(11-20)-oriented ordered In0.6Ga0.4P0.2As0.8 surface (R3m), 4.2 Å film; vdW-DF; electron affinity 3.56 eV
CsK3 (P4/mmm); DFT-LDA; volume 63.2 Å³ per atom
OsAgS3 (R3c), Ru substituting for Os, 1 in 6; DFT (PBE); lattice constant a 6.284 Å; lattice constant c 15.98 Å; mean distance from the doped site to its 6 nearest neighbours 2.415 Å; change in volume per atom 0.087 %
Sc2Pt3Si2, (010) slab, about 13 Å thick; r2SCAN meta-GGA; work function 3.71 eV
ordered Ge0.5Si0.5S2 (I-4), neutral native silicon interstitial, 30-atom cell; DFT (PBE); largest shift of a host atom 1.846 Å
ordered LiTa0.5Nb0.5O3 (R3); DFT (PBEsol) (remark: doubtful: the result may have an error that comes from the set-up or the analysis); electron effective mass 1.30 electron masses
AgCu2Al3 (P2/m); DFT (PBEsol); lowest optical phonon at the zone centre (negative if imaginary) 85.75 cm⁻¹
MoPBr (P6_3mc), ultrathin sheet, 1 layer; PBE+D3(BJ); mean distance to the nearest neighbour 2.509 Å; height between the outermost atoms 3.442 Å; lattice constant a 3.215 Å
ZnSiN2 (R3m); PET-OMAD-S (machine-learned potential); formation energy -0.63 eV per atom
ordered Ge1.5Si1.5N4 (P-6), neutral vacant silicon site, 28-atom cell; RPBE (remark: doubtful); net spin moment of the cell 4 μB
ordered Zn0.5Cd0.25Hg0.25S (P-42m); MACE-MPA-0 (machine-learned potential); bulk modulus 59 GPa
(010)-oriented orthorhombic MgSiN2 surface (Pna2_1), 16.2 Å film; vdW-DF2 (remark: doubtful: it includes the strain energy of another functional's geometry); surface energy 2.00 J/m²